Calculated properties

| Formula | Space group | Functional | Color coordinate L* | Color coordinate a* | CIELAB b* | Metric chroma C*ab |
|---|---|---|---|---|---|---|
| Y₂IrAg | Fm-3m | r²SCAN | 70 | 1 | 2 | 3 |
| InNbS₂ | P-6m2 | r²SCAN | 71 | -4 | -10 | 10 |
| Ca₃MgAg₈ | R3m | r²SCAN | 91 | -2 | 14 | 15 |
| Fe2CoB2 | P4/mbm | r²SCAN | 77 | 0.00 | 0.00 | 0.00 |
| Zr₂MnPt | P4/mmm | r²SCAN | 79 | 5 | 11 | 11 |
| Hf4ZrRh5 | P4/mmm | r²SCAN | 70 | 11 | 12 | 16 |
| Tc8N | P-3m1 | r²SCAN | 82 | 1 | -4 | 4 |
| Ag₄ZnSn | P4/mmm | r²SCAN | 92 | 1 | 0.00 | 1 |